Calculated properties

## Ru(0001), with a quarter layer of O in hcp hollows (2×2), band of the C-C stretch of CH bonded to two C and Pt (mixed with the bend of CH bonded to two C and Pt; antisymmetric deformation of CH3 bonded to Pt; the highest in wavenumber of 4 such; one mode per cell) at the reacting site after the step Pt(MeCp)Me3 → C9H15Pt* + H* (Pt(MeCp)Me3 dissociates at a C-H bond of the ring's methyl), cell covering 1.0 square nanometres
DFT-PBEsol results
remark: not checked against measurements; the product may have lower forms
IR intensity per cell from the dynamic dipole normal to the surface: 0.1 km/mol

## α-cristobalite SiO2(101) with 4.9 single silanols per nm², band of the O-H stretch of weakly hydrogen-bonded OH bonded to Si (the lower in wavenumber of 2 such; one mode per cell) at the reacting site before the step Al-O-H* + HfCl4 → Al-O-HfCl3* + HCl (earlier: AlMe3 monomer binds at O-H and loses Me as CH4, then H2O replaces the grafted group's Me with OH, releasing CH4 (twice)), 1.6 nm² cell
DFT-PBEsol results
remark: not checked against measurements; rough, from few k-points
in-plane IR intensity per cell (x + y): 530 km/mol

## hydroxylated α-Al₂O₃(0001) surface with 15.3 bridging OH groups per nm², band of the O-H stretch of OH bonded to two Al (one mode per cell) at the reacting site after the step O-H* + O-Hf(OH)3* → (O)2Hf(OH)2* + H2O (earlier: HfCl4 binds at O-H and loses Cl as HCl, then H2O replaces the grafted group's Cl with OH, releasing HCl (three times)), cell covering 1.4 square nanometres
DFT-PBEsol results
remark: not checked against measurements; the product may have lower forms
IR intensity per cell from the dynamic dipole normal to the surface: 7.2 km/mol

## (0001) surface of β-Si₃N₄ bearing 6.0 NH₂ and 6.0 NH per square nanometer, band of the antisymmetric deformation of CH3 bonded to N (mixed with the antisymmetric deformation of CH3 bonded to C; scissor of CH2 bonded to C and N; 5 modes per cell) at the reacting site before the step N-Hf(NH2)(NEtMe)2* + NH3 → N-Hf(NH2)2(NEtMe)* + HNEtMe (earlier: Hf(NEtMe)4 binds at N-H and loses NEtMe as HNEtMe, then NH3 replaces the grafted group's NEtMe with NH2, releasing HNEtMe), cell covering 1.5 square nanometres
r2SCAN+rVV10 results
remark: not checked against measurements
IR intensity per cell from the dynamic dipole normal to the surface: 2.9 km/mol

## otherwise H-passivated (110) surface of Si, band of the symmetric Ge-H stretch of GeH3 bonded to Si (mixed with the symmetric Ge-H stretch of GeH3 bonded to Ge; one mode per cell) at the reacting site after the step Ge2H6(g) → GeH3* + GeH3* (at two bonded surface atoms (bare Si and bare Ge)), cell covering 1.3 square nanometres
rev-vdW-DF2 results
remark: not checked against measurements; the product may have lower forms
IR intensity per cell from the dynamic dipole normal to the surface: 2.8 km/mol

## hydroxylated m-HfO₂(1̄11) with 2.3 terminal and 2.3 bridging OH groups per nm², band of the O-H stretch of hydrogen-bonded OH bonded to two Hf (the 3rd highest in wavenumber of 3 such; one mode per cell) at the reacting site after the step O-H* + TiCl4 → O-TiCl3* + HCl, cell covering 1.3 square nanometres
DFT-PBEsol results
remark: not checked against measurements; the product may have lower forms; rough, from few k-points
in-plane IR intensity per cell (x + y): 2800 km/mol

## Rh(111) with no preadsorbed species, band of the symmetric Rh-C stretch of CH3 bonded to two Rh (one mode per cell) at the reacting site after the step OMe* → O* + CH3* (earlier: OMe is adsorbed alone), cell covering 1.0 square nanometres
rev-vdW-DF2 results
remark: not checked against measurements; the product may have lower forms
IR intensity per cell from the dynamic dipole normal to the surface: 0.2 km/mol

## W(110) with no preadsorbed species, band of the bend of CH bonded to two C and three W (mixed with the skeletal bend at CH bonded to two C and three W; bend of CH bonded to two C and two W; the 3rd highest in wavenumber of 3 such; one mode per cell) at the reacting site after the step RuCp2 → Ru(C5H5)* + C5H5*, cell covering 1.1 square nanometres
DFT-PBEsol results
remark: not checked against measurements; the product may have lower forms
IR intensity per cell from the dynamic dipole normal to the surface: 1.2 km/mol

## bare Mo(110), band of the rock of CH2 bonded to two Mo and O (mixed with the twist of CH2 bonded to two Mo and O; one mode per cell) at the reacting site after the step OMe* → H2C=O* + H* (earlier: OMe is adsorbed alone), 1.1 nm² cell
rev-vdW-DF2 results
remark: not checked against measurements; the product may have lower forms
IR intensity per cell from the dynamic dipole normal to the surface: 0.0 km/mol

## H/Si₀.₅Ge₀.₅(100)-(2×1) with two H per dimer (one on each atom), band of the Si-H stretch of SiH bonded to Ge and two Si (mixed with the Si-H stretch of SiH bonded to two Ge and Si; Si-H stretch of SiH bonded to three Ge; one mode per cell), cell covering 1.2 square nanometres
r2SCAN+rVV10 results
remark: not checked against measurements; one random arrangement of the alloy
IR intensity per cell from the dynamic dipole normal to the surface: 3.3 km/mol

## amorphous InGaZnO₄ surface carrying 6.9 × 10¹⁴ OH/cm², band of the Al-O stretch of O bonded to Al and two Zn (mixed with the skeletal bend at Zn bonded to four O; one mode per cell) at the reacting site before the step O-H* + O-AlCl2* → (O)2AlCl* + HCl (earlier: AlCl3 monomer binds at O-H and loses Cl as HCl), cell covering 1.2 square nanometres
rev-vdW-DF2 results
remark: not checked against measurements; one small patch, and a learned potential made the glass; other bonds also changed, which the equation doesn't show
IR intensity per cell from the dynamic dipole normal to the surface: 43 km/mol